First-principles data

## gas-phase reaction [BCl2(NMe2)]2 → 2 BCl2(NMe2)
r2SCAN-D4//PBE0-D3(BJ) results
remark: not checked against measurements
enthalpy of dissociation at 298 K: 47.6 kJ/mol

## monoclinic P21/c Hf0.5Zr0.5O2 doped with 12.5% Ce on the cation sites, +2% biaxial strain relative to the polar phase's (111) plane, lowest-energy orientation for this phase, one Hf14Zr14Ce4O64 SQS cell
r²SCAN results
remark: not checked against measurements
mean static relative permittivity at constant strain: 22.5
ε⊥ at constant strain (long axis ≈55°, twofold axis ≈55° to the film normal, normal within the obtuse monoclinic angle): 23.3
average high-frequency dielectric constant ε∞: 5.11
lowest eigenvalue of the clamped static dielectric tensor: 19.6
intermediate principal value of the clamped static dielectric tensor: 23.4
largest principal static dielectric constant at fixed strain: 24.5